DFT results

N substituting for O, with H added, near the a-Al$_{2}$O$_{3}$/a-InGa$_{3}$Zn$_{2}$O$_{8}$ interface, 6.3 Å into the amorphous InGa3Zn2O8 from interface 1 by hybrid DFT (HSE06) (remark: one site in one model; includes a wider rearrangement of the stack; an unsure charge correction; the passivant doesn't stay bonded at the defect; not checked against measurements) -> hydrogen binding energy with respect to interstitial H 5.5 Å into amorphous InGa$_{3}$Zn$_{2}$O$_{8}$ (positive = bound), Fermi level at the valence-band maximum of amorphous InGa$_{3}$Zn$_{2}$O$_{8}$ -0.13 eV, binding energy (positive if bound) relative to interstitial H 5.5 Å into the amorphous InGa$_{3}$Zn$_{2}$O$_{8}$, Fermi level at mid-gap of amorphous InGa$_{3}$Zn$_{2}$O$_{8}$ -0.13 eV